Simulation summary

Q: What does DFT-r2SCAN give for the (43-73) twin in WC-type TaN?
A: The distance from the centre of the largest interstitial void to the nearest atomic nucleus is 2.07 Å.

Q: What does DFT-r2SCAN give for m-ZrO2 (001) twin boundary (remark: may depend on the cell's size)?
A: The distance from the centre of the largest interstitial void to the nearest atomic nucleus is 2.15 Å.

Q: What does DFT-r2SCAN give for the Σ3 (111)[1-10] symmetric tilt grain boundary in bcc Ta (remark: a lower structure may exist; may depend on the cell's size)?
A: The distance from the centre of the largest interstitial void to the nearest atomic nucleus is 2.12 Å.

Task: estimate the DFT-r2SCAN result for the Σ21 (541)[-111] symmetric tilt grain boundary in bcc W.
Answer: distance from the centre of the largest interstitial void to the nearest atomic nucleus 2.04 Å

Task: estimate the DFT-r2SCAN result for the Σ5 (310)[001] symmetric tilt grain boundary in rutile SnO2.
Answer: distance from the centre of the largest interstitial void to the nearest atomic nucleus 2.28 Å

Q: What does DFT-r2SCAN give for the (118)[1-10] symmetric tilt grain boundary in MoSi2 with the C11b structure?
A: The distance from the centre of the largest interstitial void to the nearest atomic nucleus is 2.03 Å.

Task: estimate the DFT-r2SCAN result for the Σ5 (430)/(100)[001] asymmetric tilt grain boundary in CsCl-type RhAl.
Answer: distance from the centre of the largest interstitial void to the nearest atomic nucleus 2.17 Å

Q: What does DFT-r2SCAN give for the Σ17 (530)[001] symmetric tilt grain boundary in rock-salt MgO (remark: a lower structure may exist)?
A: The distance from the centre of the largest interstitial void to the nearest atomic nucleus is 2.60 Å.

Q: What does DFT-r2SCAN give for the asymmetric 60° grain boundary (3 1 -12)/(0 0 1) in D023 Al3Zr?
A: The largest interstitial site radius, center to nearest nucleus is 2.32 Å.

Q: What does DFT-r2SCAN give for the (032) TB in C54 TiSi2 (with a the shortest axis and c the longest)?
A: The distance from the centre of the largest interstitial void to the nearest atomic nucleus is 2.05 Å.

Q: What does DFT-r2SCAN give for the Σ35 (513)[11-2] symmetric tilt grain boundary in rock-salt TiN?
A: The distance from the centre of the largest interstitial void to the nearest atomic nucleus is 2.06 Å.

Q: What does DFT-r2SCAN give for the extrinsic stacking fault on (1 1 1) with displacement vector 1/6[1 1 -2] on each of two planes in fcc Ir?
A: The largest interstitial site radius, center to nearest nucleus is 1.93 Å.

Q: What does DFT-r2SCAN give for the Σ9 (111)/(-1-15)[1-10] asymmetric tilt grain boundary in diamond-cubic Ge?
A: The distance from the centre of the largest interstitial void to the nearest atomic nucleus is 2.97 Å.

Q: What does DFT-r2SCAN give for the Σ89 (850)[001] symmetric tilt grain boundary in fcc Al?
A: The distance from the centre of the largest interstitial void to the nearest atomic nucleus is 2.29 Å.

Task: estimate the DFT-r2SCAN result for the Σ9 (11 11 -1)/(-1-11)[1-10] asymmetric tilt grain boundary in fcc Rh.
Answer: distance from the centre of the largest interstitial void to the nearest atomic nucleus 2.09 Å

Q: What does DFT-r2SCAN give for the Σ5 (210)[001] symmetric tilt grain boundary in fluorite NiSi2 (remark: a lower structure may exist)?
A: The distance from the centre of the largest interstitial void to the nearest atomic nucleus is 2.45 Å.